DFT (r2SCAN) run on Nb8CN3 in P-3m1, neutral C vacancy defect (VC), 48-atom cell finished: mean density of states in a window of roughly ±0.4 eV centred on EF = 0.486 states/eV per atom
hybrid DFT (HSE06) run on TaMoSe3Te in Pmm2, Fe at the Mo position (FeMo) (next to 4 Se and 2 Te), 25% Fe finished: mean density of states in a window of roughly ±0.4 eV centred on EF = 0.376 states/eV per atom
hybrid DFT (HSE06) run on Ti2In in I4/mmm, Zn at the In position (ZnIn), 1 in 9 finished: mean density of states in a window of roughly ±0.4 eV centred on EF = 0.578 states/eV per atom
optPBE-vdW run on BaHf3N4 in P63/mmc, Bi at the Hf position (BiHf) (site 2 of 2), 1 in 18 finished: mean density of states in a window of roughly ±0.4 eV centred on EF = 0.267 states/eV per atom
hybrid DFT (HSE06) run on Ti3ZnN in P63/mmc, O at the N position (ON), 1 in 6 finished: mean density of states in a window of roughly ±0.4 eV centred on EF = 0.249 states/eV per atom
hybrid DFT (HSE06) run on Ti5C2N3 in Immm finished: mean density of states in a window of roughly ±0.4 eV centred on EF = 0.273 states/eV per atom
SOGGA run on Ti2IrRhCo2Al2 in P-4m2, neutral Rh vacancy defect (VRh), 32-atom cell finished: mean density of states in a window of roughly ±0.4 eV centred on EF = 0.523 states/eV per atom, spin polarization near the Fermi level = 32.08 %, total spin moment per cell = 4.805 μ_B, maximum site-projected spin moment = 0.867 μ_B
DFT (r2SCAN) run on Ge5Si2C in Pm, Al substituting for Ge (site 4 of 5), 2.5% Al finished: mean density of states in a window of roughly ±0.4 eV centred on EF = 0.112 states/eV per atom
hybrid DFT (HSE06) run on Co4Ni3Cu3 in P3m1 (remark: doubtful: the run may have ended in a false, metastable or unconverged electronic or spin state) finished: mean density of states in a window of roughly ±0.4 eV centred on EF = 0.401 states/eV per atom, spin polarization near the Fermi level = -45.61 %, maximum site-projected spin moment = 2.146 μ_B
DFT (r2SCAN) run on MgAg6Bi in P-6m2, neutral Ag vacancy (site 1 of 2), 24-atom cell finished: mean density of states in a window of roughly ±0.4 eV centred on EF = 0.328 states/eV per atom
SCAN+rVV10 run on CaPb3 in Pm-3m, neutral Ca-on-Pb antisite (CaPb), 32-atom cell (remark: doubtful) finished: mean density of states in a window of roughly ±0.4 eV centred on EF = 0.507 states/eV per atom
hybrid DFT (HSE06) run on Ni2AuSn2 in P3m1, neutral Au vacancy defect (VAu), 30-atom cell finished: mean density of states in a window of roughly ±0.4 eV centred on EF = 0.312 states/eV per atom